Task: estimate the r²SCAN result for Ba3 Bi1 O1 in Pm-3m.
Answer: density 6.54 g/cm³, energy above competing phases 46 meV/atom, cohesive energy 3.95 eV/atom and states at Fermi level 0.55 per eV per atom

In the lab, Ag2O (Pn-3m) shows a density of 7.2 g/cm³ (cubic, 298 K) and a cohesive energy of 2.9219 eV per atom (cubic, 0 K).
Task: estimate the r²SCAN result for cubic Ag2O in Pn-3m.
Answer: density 7.15 g/cm³, energy above competing phases -10 meV/atom and cohesive energy 3.01 eV/atom

Task: estimate the r²SCAN result for CeCoIrSi2 in I-4m2.
Answer: density 9.12 g/cm³, cohesive energy 5.94 eV/atom and states at Fermi level 0.534 per eV per atom

Task: estimate the r²SCAN result for Ir1 Lu2 Pd1 in Fm-3m.
Answer: density 14.00 g/cm³, energy above competing phases -51 meV/atom, cohesive energy 5.96 eV/atom and states at Fermi level 0.41 per eV per atom

Q: What does r²SCAN give for In1 La1 Pt1 in P-62m?
A: The density is 10.35 g/cm³, the cohesive energy is 5.11 eV/atom and the states at Fermi level is 0.79 per eV per atom.

Task: estimate the r²SCAN result for Al2 Re8 Ru1 Si3 in P4/mmm (treated as non-magnetic).
Answer: density 15.12 g/cm³, cohesive energy 6.59 eV/atom and states at Fermi level 0.336 per eV per atom

Experiment gives Al3 Pt2 (phase not stated) a density of 9.862 g/cm³ (phase stable below 1794 K, X-ray).
Q: What does r²SCAN give for Al3 Pt2 in P-3m1?
A: The density is 9.80 g/cm³, the energy above competing phases is -59 meV/atom and the states at Fermi level is 0.17 per eV per atom.

Q: What does GGA-PBEsol give for Sb3 Sn1 Zr2 in P-4m2?
A: The density is 7.87 g/cm³ and the states at Fermi level is 0.34 per eV per atom.

Task: estimate the r²SCAN result for Ce1 Ge1 Ru1 Si1 in Cmcm.
Answer: density 7.42 g/cm³, energy above competing phases -23 meV/atom, cohesive energy 5.58 eV/atom and states at Fermi level 0.55 per eV per atom

Q: What does r2SCAN+rVV10 give for BeSnF4 in Pbcn?
A: The density is 4.46 g/cm³, the energy above competing phases is 47 meV/atom and the cohesive energy is 4.75 eV/atom.

Task: estimate the r²SCAN result for Li2 S2 Sn1 in P-3m1.
Answer: density 3.33 g/cm³, energy above competing phases 84 meV/atom and cohesive energy 3.48 eV/atom

Task: estimate the r²SCAN result for CeOs2 in Fd-3m.
Answer: density 15.81 g/cm³, energy above competing phases 15 meV/atom, cohesive energy 6.96 eV/atom and states at Fermi level 0.90 per eV per atom

Task: estimate the r²SCAN result for Ni2 Si1 Zr1 in P6_3/mmc.
Answer: density 7.16 g/cm³, energy above competing phases 44 meV/atom, cohesive energy 5.68 eV/atom and states at Fermi level 0.63 per eV per atom

Task: estimate the r2SCAN+rVV10 result for alpha-Zn2V2O7 in C2/c.
Answer: density 4.05 g/cm³, energy above competing phases 1 meV/atom and cohesive energy 5.28 eV/atom

Q: What does r²SCAN give for CaCu5-type SrCu5 in P6/mmm?
A: The density is 7.14 g/cm³, the energy above competing phases is -8 meV/atom and the states at Fermi level is 0.48 per eV per atom.

Q: What does r²SCAN give for ThBe2B6 in Immm?
A: The density is 6.41 g/cm³, the cohesive energy is 5.85 eV/atom and the states at Fermi level is 0.192 per eV per atom.